Computed values

1. RuO<sub>2</sub> [P4<sub>2</sub>/mnm]: HSEsol spin moment per Ru atom 1.02 Bohr magnetons